Calculated properties

When the PtPd2Ni4 (11-20) surface (space group R3m, rhombohedral) (thickness t = 5.3 Å) is calculated with EAM (force field), the surface energy γ is 2.0 J/m^2. We ran r2SCAN on a neutral Al vacancy defect in Ba2CaPt7Al2 (space group R-3m, rhombohedral) (48 atoms per supercell, pure elements as reference) (remark: doubtful) and found that its formation energy is 2.6 eV. When a neutral O interstitial in K2NaTlI4 (space group P2/m) (32-atom cell, from the pure elements) is calculated with optB88-vdW (remark: doubtful: it includes the strain energy of another functional's geometry), the formation energy is 0.1 eV. We ran PBEsol+D3(BJ) on a neutral P vacancy defect (site 5 of 5) in Ga6NP5 (space group P3m1, trigonal) (48 atoms per supercell, pure elements as reference) (remark: doubtful: it includes the strain energy of another functional's geometry) and found that its formation energy is 3.1 eV.